Computed values

Crystal & System & Functional & Remark & σ of the vertical level E − E$_V$ over sites, q = 0 → -1 [eV] \\
\hline
glassy O$_{62.5}$Al$_{25}$Hf$_{12.5}$ & $\mathrm{Al_{Hf}}$ center & HSE & this method missed its lab check; a learned potential made the glass; only 3 of 6 sites gave a value & 0.13 \\